{"formula": "(010) NbWO4 surface", "sg": "No. 65", "case": "3.5 Å thick", "xc": "DFT (LDA)", "density of states within about 0.2 eV of the Fermi energy [states/eV per atom]": 0.640}
{"formula": "MgHg2", "case": "film with its surfaces parallel to the (001) planes, thickness ≈ 14 Å, indices referred to the ordered cell, Ag substituted for the outermost Hg", "xc": "DFT-PBEsol", "density of states within about 0.2 eV of the Fermi energy [states/eV per atom]": 0.390}
{"formula": "In2GaSe4", "sg": "P3m1", "case": "sheet, 1 layer", "xc": "optB88-vdW", "density of states within about 0.2 eV of the Fermi energy [states/eV per atom]": 0.434}
{"formula": "(11-20) HfGa surface", "sg": "No. 187", "case": "9.4 Å thick", "xc": "DFT-r2SCAN", "density of states within about 0.2 eV of the Fermi energy [states/eV per atom]": 0.751}
{"formula": "(110) NiAgCu2Al2 surface", "sg": "No. 99", "case": "8.6 Å thick", "xc": "DFT-PBE", "remark": "doubtful", "density of states within about 0.2 eV of the Fermi energy [states/eV per atom]": 0.347}
{"formula": "(010) ZrTi5N6 surface", "sg": "No. 12", "case": "4.6 Å thick", "xc": "DFT-PBE", "density of states within about 0.2 eV of the Fermi energy [states/eV per atom]": 0.495}
{"formula": "(0001) Li2AgP surface", "sg": "No. 194", "case": "15.3 Å thick", "xc": "PW91", "density of states within about 0.2 eV of the Fermi energy [states/eV per atom]": 0.070}
{"formula": "IrSn2", "sg": "No. 225", "xc": "DFT-PBEsol", "density of states within about 0.2 eV of the Fermi energy [states/eV per atom]": 0.445, "average Fermi velocity [10⁵ m/s]": 7.433}
{"formula": "(100) MnP-type PdGe surface", "sg": "No. 62", "case": "5.9 Å thick", "xc": "DFT-PBE", "density of states within about 0.2 eV of the Fermi energy [states/eV per atom]": 0.631}
{"formula": "(100) LiFeAs surface", "sg": "No. 129", "case": "5.7 Å thick", "xc": "DFT-r2SCAN", "density of states within about 0.2 eV of the Fermi energy [states/eV per atom]": 0.571, "DOS spin polarization near EF [%]": -12.74, "largest on-site spin moment [μ_B]": 2.608}
{"formula": "TiTaWMo", "sg": "Cmm2", "xc": "DFT-PBE", "density of states within about 0.2 eV of the Fermi energy [states/eV per atom]": 1.018, "average Fermi velocity [10⁵ m/s]": 4.109}
{"formula": "(001) B1 GdN surface", "case": "9.8 Å thick", "xc": "DFT (LDA)", "density of states within about 0.2 eV of the Fermi energy [states/eV per atom]": 0.032, "DOS spin polarization near EF [%]": 48.97, "largest on-site spin moment [μ_B]": 6.799}
{"formula": "BeFeCoSi", "sg": "F-43m", "xc": "DFT (LDA)", "density of states within about 0.2 eV of the Fermi energy [states/eV per atom]": 0.575, "average Fermi velocity [10⁵ m/s]": 3.651}
{"formula": "(100) TiTaCo2Si2 surface", "sg": "No. 31", "case": "3.6 Å thick", "xc": "DFT-PBEsol", "density of states within about 0.2 eV of the Fermi energy [states/eV per atom]": 0.964}
{"formula": "Zn", "case": "film with its surfaces parallel to the (0001) planes, t ≈ 7 Å, outermost Zn atoms replaced with Ag", "xc": "DFT-PBEsol", "density of states within about 0.2 eV of the Fermi energy [states/eV per atom]": 0.305}
{"formula": "(010) ThReB4 surface", "sg": "No. 65", "case": "14.3 Å thick", "xc": "DFT-PBEsol", "density of states within about 0.2 eV of the Fermi energy [states/eV per atom]": 0.359}
{"formula": "FePt", "case": "film with its surfaces parallel to the (110) planes, approximately 11 Å thick, {100} in cubic notation", "xc": "DFT-PBEsol", "density of states within about 0.2 eV of the Fermi energy [states/eV per atom]": 0.889, "largest on-site spin moment [μ_B]": 3.055}
{"formula": "(010) TiIrO4 surface", "sg": "No. 65", "case": "6.5 Å thick", "xc": "DFT-PBE", "density of states within about 0.2 eV of the Fermi energy [states/eV per atom]": 0.606}
{"formula": "TaWS4", "sg": "No. 12", "case": "2D sheet, 2-layer", "xc": "DFT-PBE", "density of states within about 0.2 eV of the Fermi energy [states/eV per atom]": 0.421}
{"formula": "beta-LiPb", "xc": "DFT-PBE", "density of states within about 0.2 eV of the Fermi energy [states/eV per atom]": 0.357, "average Fermi velocity [10⁵ m/s]": 13.57}
{"formula": "VSiC2", "sg": "P3m1", "case": "(11-20) surface, 4.7 Å film", "xc": "DFT (LDA)", "density of states within about 0.2 eV of the Fermi energy [states/eV per atom]": 0.394}
{"formula": "Mn2SiGe", "sg": "P21", "case": "(001) surface, 13.8 Å film", "xc": "DFT-PBE", "density of states within about 0.2 eV of the Fermi energy [states/eV per atom]": 0.723, "DOS spin polarization near EF [%]": -28.45, "largest on-site spin moment [μ_B]": 2.739}
{"formula": "(010) ZrGe surface", "sg": "No. 62", "case": "7.9 Å thick", "xc": "DFT-PBE", "density of states within about 0.2 eV of the Fermi energy [states/eV per atom]": 0.531}
{"formula": "TaC", "case": "film with its surfaces parallel to the (001) planes, roughly 11 angstroms thick", "xc": "BLYP", "density of states within about 0.2 eV of the Fermi energy [states/eV per atom]": 0.354}
{"formula": "(11-20) EuGe2-type BaSi2 surface", "case": "8.1 Å thick", "xc": "RPBE+D3", "density of states within about 0.2 eV of the Fermi energy [states/eV per atom]": 0.387}
{"formula": "CoNiRu", "sg": "Imm2", "case": "(010) surface, 3.5 Å film", "xc": "DFT-PBEsol", "density of states within about 0.2 eV of the Fermi energy [states/eV per atom]": 2.418}
{"formula": "LaPd2Sb2", "sg": "No. 129", "xc": "DFT-PBE", "density of states within about 0.2 eV of the Fermi energy [states/eV per atom]": 0.391}
{"formula": "CoAl", "sg": "R-3m", "xc": "DFT-PBEsol", "density of states within about 0.2 eV of the Fermi energy [states/eV per atom]": 0.919, "average Fermi velocity [10⁵ m/s]": 3.378, "DOS spin polarization near EF [%]": -29.37, "largest on-site spin moment [μ_B]": 0.662}
{"formula": "(11-20) La2Ni2I surface", "sg": "No. 187", "case": "8.1 Å thick", "xc": "DFT (LDA)", "density of states within about 0.2 eV of the Fermi energy [states/eV per atom]": 1.099}
{"formula": "(11-20) L11 NiCu surface", "sg": "No. 166", "case": "7.5 Å thick", "xc": "revPBE", "density of states within about 0.2 eV of the Fermi energy [states/eV per atom]": 1.006, "DOS spin polarization near EF [%]": -52.51, "largest on-site spin moment [μ_B]": 0.512}
{"formula": "LiGeSi", "sg": "R3m", "case": "(11-20) surface, 9.7 Å film", "xc": "r²SCAN+D3(BJ)-ATM", "density of states within about 0.2 eV of the Fermi energy [states/eV per atom]": 0.262}
{"formula": "Y2BiO2", "sg": "I4/mmm", "xc": "DFT-r2SCAN", "density of states within about 0.2 eV of the Fermi energy [states/eV per atom]": 0.119}